DFT results

pristine rhodium (111) substrate, N atom (in C6H18HfN3; bonded to 2 C and Hf, and to Rh of the surface; one of 2 alike) of the adsorbed product of the step Hf(NMe2)4 → Hf(NMe2)3* + NMe2*, adsorbed at a surface density of 1.01 × 10¹⁴ per cm²
functional: PBEsol ΔSCF on r2SCAN+rVV10 geometries
remark: its lab check passed, but had no case like this; the product may have lower forms
core-level N 1s binding energy (from the Fermi level, calibrated to one measured line): 398.63 eV

SiO2(101) (α-cristobalite, single SiOH: 4.9 nm⁻²), N atom (in C16H42N4Zr; bonded to H, 2 C and Zr; donating an H bond to O) of reacted Zr(NEt2)4 (turned into C16H42N4Zr (with H2 from the slab, on O)), adsorbed at a surface density of 0.61 × 10¹⁴ per cm²
functional: PBEsol ΔSCF on r2SCAN+rVV10 geometries
remark: its lab check passed, but had no case like this; other products may be lower
core-level N 1s binding energy (from the vacuum level of the adsorbate-free surface, calibrated to one measured line): 405.12 eV

amorphous Si3N4 with 4.3 NH2 and 4.3 NH per nm², surface N atom (bonded to 3 Si, and to Hf of the adsorbate; 1.5 Å below the adsorbate-free surface's top heavy atom) beside intact adsorbed HfBr4, coverage 0.86 per nm²
functional: HSE06 ΔSCF on r2SCAN+rVV10 geometries
remark: its lab check passed, but had no case like this; one small patch, and a learned potential made the glass; the surface is metastable, as it has a lower form; at best metastable, as a reacted form is lower
core-level N 1s binding energy (from the vacuum level of the adsorbate-free surface, calibrated to one measured line): 402.13 eV
core-level N 1s binding-energy shift (relative to the substrate's own line): 1.06 eV

Mo(110) with one threefold-site O atom per two top-layer Mo atoms (2×1 periodicity), N atom (in C8H24N4Ta; bonded to 2 C and Ta; one of 3 alike) of reacted Ta(NMe2)5 (split into C8H24N4Ta (on Mo and O) and C2H6N (on Mo)), adsorbed at a surface density of 0.89 × 10¹⁴ per cm²
functional: RPBE ΔSCF on r2SCAN+rVV10 geometries
remark: its lab check passed, but had no case like this; other products may be lower; the hole is probably overscreened in this small cell
core-level N 1s binding energy (from the Fermi level, calibrated to one measured line): 398.45 eV

InGaZnO4 (amorphous, 6.9 surface OH per nm²), N atom (bonded to 2 C and Si, and to Ga of the surface) of intact adsorbed SiH(NMe2)3, adsorbed at a surface density of 0.86 × 10¹⁴ per cm²
functional: PBEsol ΔSCF on r2SCAN+rVV10 geometries
remark: its lab check passed, but had no case like this; one small patch, and a learned potential made the glass; the surface is metastable, as it has a lower form; at best metastable, as a reacted form is lower
core-level N 1s binding energy (from the vacuum level of the adsorbate-free surface, calibrated to one measured line): 404.18 eV

adsorbate-free CoSi2(111) cut to expose an intact Si-Co-Si sandwich layer, N atom (in C2CoNO3; bonded to O and Co) of reacted Co(CO)3(NO) (split into C2CoNO3 (on Co and Si) and CO (on Co)), adsorbed at a surface density of 0.91 × 10¹⁴ per cm²
functional: PBEsol ΔSCF on r2SCAN+rVV10 geometries
remark: its lab check passed, but had no case like this; other products may be lower
core-level N 1s binding energy (from the Fermi level, calibrated to one measured line): 400.54 eV

pristine ruthenium (0001) substrate, N atom (bonded to 2 C and Ti) of intact adsorbed Ti(NMe2)4, adsorbed at a surface density of 0.99 × 10¹⁴ per cm²
functional: r2SCAN ΔSCF on r2SCAN+rVV10 geometries
remark: its lab check passed, but had no case like this; the hole is probably overscreened in this small cell; a charge-transfer final state, so the main line may lie higher
core-level N 1s binding energy (from the Fermi level, calibrated to one measured line): 397.78 eV

a-Al2O3 with F coverage of 7.2 nm⁻², N atom (bonded to 2 H and N) of intact adsorbed N2H4, adsorbed at a surface density of 0.90 × 10¹⁴ per cm²
functional: HSE06 ΔSCF on r2SCAN+rVV10 geometries
remark: its lab check passed, but had no case like this; one small patch, and a learned potential made the glass; the surface is metastable, as it has a lower form
core-level N 1s binding energy (from the vacuum level of the adsorbate-free surface, calibrated to one measured line): 407.29 eV

clean InP(110) slab, N atom (in C2H6N; bonded to 2 C, and to In of the surface) of the adsorbed product of the step SiMe3(NMe2) → SiMe3* + NMe2*, adsorbed at a surface density of 0.68 × 10¹⁴ per cm²
functional: r2SCAN ΔSCF on r2SCAN+rVV10 geometries
remark: its lab check passed, but had no case like this; the product may have lower forms
core-level N 1s binding energy (from the vacuum level of the adsorbate-free surface, calibrated to one measured line): 401.69 eV

clean TiN(100) slab, N atom (in C2H6N; bonded to 2 C, and to Ti of the surface) of the adsorbed product of the step HfCp(NMe2)3 → Hf(C5H5)(NMe2)2* + NMe2*, adsorbed at a surface density of 0.86 × 10¹⁴ per cm²
functional: RPBE ΔSCF on r2SCAN+rVV10 geometries
remark: its lab check passed, but had no case like this; the program warned about the relaxation's electronic state; the product may have lower forms; the hole is probably overscreened in this small cell
core-level N 1s binding energy (from the Fermi level, calibrated to one measured line): 397.94 eV
core-level N 1s binding-energy shift (relative to the substrate's own line): 0.72 eV

HfO2(001) (monoclinic, clean surface), N atom (bonded to 2 C, and to Hf of the surface) of intact adsorbed pyridine, adsorbed at a surface density of 0.95 × 10¹⁴ per cm²
functional: r2SCAN ΔSCF on r2SCAN+rVV10 geometries
remark: its lab check passed, but had no case like this; the surface is metastable, as it has a lower form; a bond of the surface opens
core-level N 1s binding energy (from the vacuum level of the adsorbate-free surface, calibrated to one measured line): 405.78 eV

gaseous N,N'-diisopropylacetamidine (HiPr-amd), N atom (bonded to 2 C), isolated molecule
functional: PBEsol ΔSCF on r2SCAN+rVV10 geometries
core-level N 1s binding energy (from the vacuum level, calibrated to one measured line): 402.89 eV
core-level N 1s binding-energy shift (relative to N bonded to 3 H in gaseous NH3): -2.63 eV

clean AlN(10-10) slab
functional: HSE06 ΔSCF on r2SCAN+rVV10 geometries
remark: its lab check passed, but had no case like this
core-level N 1s binding energy (interior line, about 4 Å deep, from the vacuum level, calibrated to one measured line): 401.12 eV

pristine tungsten (110) substrate, N atom (in NH; bonded to H, and to 3 W of the surface) of reacted NH2 (split into NH (on W) and H (on W)), adsorbed at a surface density of 0.88 × 10¹⁴ per cm²
functional: r2SCAN ΔSCF on r2SCAN+rVV10 geometries
remark: its lab check passed, but had no case like this; other products may be lower
core-level N 1s binding energy (from the Fermi level, calibrated to one measured line): 397.44 eV

gaseous tris(dimethylamido)(methyl)tin (SnMe(NMe2)3), N atom (bonded to 2 C and Sn; one of 3 alike), isolated-molecule calculation
functional: HSE06 ΔSCF on r2SCAN+rVV10 geometries
core-level N 1s binding energy (from the vacuum level, calibrated to one measured line): 403.31 eV
core-level N 1s binding-energy shift (relative to N bonded to 3 H in gaseous NH3): -2.21 eV

monoclinic HfO2(010) sandwiched between TiN(001) electrodes with an excess of 3.7 O atoms/nm², N atom (bonded to 5 Ti at 2.02 to 2.13 Å; 2.7 Å from the defect's centre; 2.3 Å into the electrode from the electrode's outer plane) at Si on Ti's site (0.4 Å outside the electrode's outer plane) in a stack
functional: r2SCAN ΔSCF
remark: atoms' shifts narrowly missed their lab check; one small model of the interface
core-level N 1s binding energy (from the Fermi level, calibrated to one measured line): 396.61 eV
core-level N 1s binding-energy shift (relative to the mean line inside the electrode without the defect): -0.55 eV

clean NiAl(110) slab, N atom (bonded to 3 C, and to Al of the surface) of intact adsorbed NMe3, adsorbed at a surface density of 1.08 × 10¹⁴ per cm²
functional: PBEsol ΔSCF on r2SCAN+rVV10 geometries
remark: its lab check passed, but had no case like this; the hole is probably overscreened in this small cell
core-level N 1s binding energy (from the Fermi level, calibrated to one measured line): 400.56 eV